DFT results

Task: estimate the DFT (r2SCAN) result for Zn2CdHgS3Se (Pm) (+1.2% biaxial strain in the (001) plane).
Answer: wavenumber of the lowest-lying optical phonon at the Brillouin zone centre (negative if imaginary) 28.37 cm-1

Task: estimate the WC result for SrPd3PtAg (R3m).
Answer: D(E) averaged from about 0.4 eV below to about 0.4 eV above EF 0.620 states/eV per atom

Q: What does DFT (PBEsol) give for iridium silicide (Ir₂Si) (Fm3̄m, No. 225)?
A: The D(E) averaged from about 0.2 eV below to about 0.2 eV above EF is 0.818 states/eV per atom, the average vF is 6.596 10⁵ m/s, the Hill-averaged shear modulus GH is 74.02 GPa, the polycrystalline Young's modulus (Hill) is 203.9 GPa, the C11 is 474.9 GPa and the C12 is 177.3 GPa.

Task: estimate the DFT (r2SCAN) result for the Ta-V-W-Mn compound Ta₂V₂WMn (P4mm, No. 99).
Answer: crystal density 13.15 g cm⁻³, average nearest-neighbour interatomic distance 2.626 angstrom, unit-cell edge length a 3.070 angstrom, lattice parameter c 9.415 angstrom and ⟨d⟩ from the Mn site to its 14 NNs 2.812 angstrom

Task: estimate the SevenNet-0+D3(BJ) (machine-learned potential) result for scandium silver tin sulfide (ScAgSnS₃) (Cmc2₁, No. 36) (remark: doubtful).
Answer: enthalpy of formation -1.05 eV/atom

Q: What does DFT (LDA) give for the Fe-Rh-Al-Ga compound FeRh₃AlGa (I4/mmm, No. 139)?
A: The net magnetization is 0.66 μB/atom.

Q: What does OFR2 give for the Ru-Ir compound Ru₃Ir (P6̄m2, No. 187)?
A: The D(E) averaged from about 0.2 eV below to about 0.2 eV above EF is 0.764 states/eV per atom, the average vF is 6.043 10⁵ m/s and the total energy with respect to the P63/mmc structure is 25.70 meV atom⁻¹.

Task: estimate the DFT (PBEsol) result for ordered Hf₀.₅Zr₀.₅Si₂C₃ (Cm, No. 8).
Answer: enthalpy of formation -0.07 eV/atom

Q: What does r2SCAN50 give for Li₂CdSiSe₄ (I4̄, No. 82) (-2.4% uniaxial strain along [100], other dimensions held)?
A: The calculated direct gap Eg,dir is 5.952 eV.

Q: What does r2SCAN+SOC give for Ga₅N₂P₂As (R3m, No. 160)?
A: The enthalpy of formation is -0.27 eV/atom.

Q: What does hybrid DFT (HSE06) give for LaPt2Al2 (P4/mmm) (on the lattice of LaPt2Zn2)?
A: The wavenumber of the lowest-lying optical phonon at the Brillouin zone centre (negative if imaginary) is 92.53 cm-1.

Q: What does hybrid DFT (HSE06) give for the La-Zn compound La₃Zn (P4/mmm, No. 123)?
A: The D(E) averaged from about 0.2 eV below to about 0.2 eV above EF is 1.056 states/eV per atom and the average vF is 3.282 10⁵ m/s.